formula	symmetry	method	result
AuSbTe2	R-3m	r2SCAN+rVV10	absorptive part of the interband relative permittivity at 3 eV 6.6; absorptive part of the interband relative permittivity at 5 eV 2.4
Sr3Pt3Al	Cmcm	r²SCAN	ε′(633 nm) -2.9; imaginary part of the dielectric constant at a wavelength of 633 nm 9.0
KCuMn2Br8	P-3	r2SCAN+U+rVV10	average QTAIM atomic volume of K 23.9 Å3; average QTAIM atomic volume of Cu 10.9 Å3; average QTAIM atomic volume of Mn 14.4 Å3; average QTAIM atomic volume of Br 34.6 Å3
La2PdIn2	C2/m	r²SCAN	zz component of the Pd electric-field-gradient tensor in its principal axis system -14.5 ×10²¹ V/m²; η_Q(Pd) 0.72; size of the Pd NMR quadrupolar coupling C_Q 231 MHz; highest nuclear quadrupole resonance frequency of palladium 64.0 MHz